Simulation summary

bromellite (beryllium oxide), $\mathrm{Rh_{Be}}$, with the pure elements as reservoirs by r2SCAN with HSE06 band edges (remark: not checked against measurements) → formation energy with Fermi level in mid gap 9.07 eV, most stable charge with Fermi level in mid gap 0.00 e
galena (lead sulfide) [Fm$\bar{3}$m], $\mathrm{Sc_{Pb}}$, with the pure elements as reservoirs by rev-vdW-DF2 with HSE06 band edges (remark: not checked against measurements) → formation energy with Fermi level in mid gap -3.22 eV, most stable charge with Fermi level in mid gap 1 e
Al3 As4 In1 [P$\bar{4}$3m], $\mathrm{Ti_{In}}$, an ordered alloy, with the pure elements as reservoirs by rev-vdW-DF2 with HSE06 band edges (remark: not checked against measurements) → formation energy with Fermi level in mid gap 0.40 eV, most stable charge with Fermi level in mid gap 1 e
InN (indium nitride), $\mathrm{Au_{In}}$, with the pure elements as reservoirs by rev-vdW-DF2 with HSE06 band edges (remark: an unsure finite-size correction; not checked against measurements) → formation energy with Fermi level in mid gap 3.72 eV, most stable charge with Fermi level in mid gap 2 e
α-GeSe [Pnma], Ba on Ge's site, with the pure elements as reservoirs by HSE06 (remark: not checked against measurements) → formation energy with Fermi level in mid gap -3.57 eV, most stable charge with Fermi level in mid gap 0.00 e, formation energy with Fermi level at valence band top (charge 0) -3.57 eV
α-arsenic telluride [C2/m], $\mathrm{Pd_{i}}$, with the pure elements as reservoirs by rev-vdW-DF2 with HSE06 band edges (remark: a lower state may be missing; not checked against measurements) → formation energy with Fermi level in mid gap 0.05 eV, most stable charge with Fermi level in mid gap 0.00 e
luzonite-type Ga$_3$AlAs$_4$, $\mathrm{Mo_{i}}$, an ordered alloy, with the pure elements as reservoirs by r2SCAN with HSE06 band edges (remark: a lower state may be missing; not checked against measurements) → formation energy with Fermi level in mid gap 3.48 eV, most stable charge with Fermi level in mid gap 0.00 e
Bi1 Sb1 Te3 [P2/m], $\mathrm{Re_{Sb}}$, an ordered alloy, with the pure elements as reservoirs by rev-vdW-DF2 with HSE06 band edges (remark: an unsure finite-size correction; not checked against measurements) → formation energy with Fermi level in mid gap 2.27 eV, most stable charge with Fermi level in mid gap 1 e